Simulation summary

PET-OMAD-S (machine-learned potential) predicts that GaAlAsSb (R3m, no. 160) (+1.5% uniaxial deformation along [0001], cell otherwise fixed) has a strain energy Es of 1.947 meV atom⁻¹ and a σ (uniaxial, tension positive) of 1.608 GPa. PBEsol gives Y4Al4Ge3Si (Amm2, no. 38) (biaxial ε∥ = +3%, (001) plane) a lattice constant a of 11.77 Å, a lattice constant b of 4.136 Å, a c lattice constant of 10.10 Å, a volumetric mass density of 4.792 g/cc, a nearest-neighbor distance averaged over all atoms of 2.793 Å and a shortest Ge–X distance (X in the first shell) of 2.742 Å. PBEsol predicts that Ca2TiPbO6 (P4/mmm) has a volumetric mass density of 5.468 g/cc, a nearest-neighbor distance averaged over all atoms of 2.111 Å, a lattice constant a of 4.036 Å, a c lattice constant of 8.040 Å and an avg. NN distance at the Ca site (12 neighbors) of 2.853 Å. rigid-ion Morse (force field) gives TiSi2O6 (C2) a V/N of 14.4 Å3/atom. r2SCAN predicts that ordered Cd0.75Zn0.25O (P-6m2, no. 187) has a V/N of 14.6 Å3/atom. PBEsol gives In3PAsSb (P3m1) a minimum optical phonon frequency ω_min at the Γ point (imaginary modes negative) of 29.97 cm-1. HSE06@PBE gives a sheet of W3S5Se (remark: doubtful) an electron affinity of 3.34 eV. PBE predicts that Sm2CrFe3 (P63/mmc, no. 194) has a V/N of 16.8 Å3/atom. In the lab, Mo3Si (Pm-3n) shows a formation enthalpy of -27.82 kcal/mol (298 K). PBE gives Cr3Si-type Mo3Si a formation energy from the elements of -0.32 eV/atom. MS2 gives LaSc2N3 (P-3m1) (remark: doubtful: it includes the strain energy of another functional's geometry) a formation energy from the elements of -1.69 eV/atom. PBE gives inverse Heusler Mn2CoSi (remark: doubtful) a V/N of 11.1 Å3/atom. PBE predicts that perovskite KNiF3 (remark: doubtful) has a hole effective mass mh* harmonically averaged over directions of 9.023 mₑ.